Computed values

Formula, Case, Method, Remark, BE(Zn 2p3/2) relative to E_vac of the surface prior to adsorption (single-line experimental calibration) [eV]
diamond(111) face saturated with one H per topmost C atom, "Zn atom (in C2H5Zn; bonded to C, and to C of the surface) of the adsorbed product of the step C-H* + ZnEt2 → C-ZnEt* + C2H6, coverage 1.14 per nm²", HSE06 ΔSCF on r²SCAN+rVV10 geometries, "its lab check passed, but had no case like this; its calibration, in a metal, may not carry over; the product may have lower forms", 1026.35
"hydroxylated wurtzite ZnO(0001), with 5.6 bridging OH per nm²", "surface Zn atom (bonded to 4 O; 1.3 Å below the adsorbate-free surface's top heavy atom; one of 3 alike) beside intact adsorbed Si2H6, coverage 0.92 per nm²", r²SCAN ΔSCF on r²SCAN+rVV10 geometries, "its lab check passed, but had no case like this; the slab has an unscreened polarization field; the slab's own field lowers the top's lines by roughly 0.2 eV against the substrate's; its calibration, in a metal, may not carry over; at best metastable, as a reacted form is lower; a bond of the surface opens", 1024.67